DFT results

crystal; symmetry; theory; result
antifluorite Mg2Ge; Fm-3m, #225; PBEsol; average volume per atom 21.5 Å³/atom
ordered ZnInAsSe0.5S0.5; Pm, #6; r2SCAN; "strong-absorption onset (α = 10 μm⁻¹) 2.404 eV; R at 589 nm 28.45 %; refractive index at a wavelength of 589 nm 3.265; extinction coefficient k at 589 nm 0.252; refractive index at a wavelength of 193 nm 1.723; extinction coefficient k at 193 nm 2.188"
ordered Sn0.5Ge0.5O2; I-4, #82; optPBE-vdW; "strong-absorption onset (α = 10 μm⁻¹) 3.648 eV; R at 589 nm 7.908 %; refractive index at a wavelength of 589 nm 1.782; extinction coefficient k at 589 nm 0.000; refractive index at a wavelength of 193 nm 1.594; extinction coefficient k at 193 nm 0.105"
YTlSe2; R-3m, #166; r2SCAN; B0 43 GPa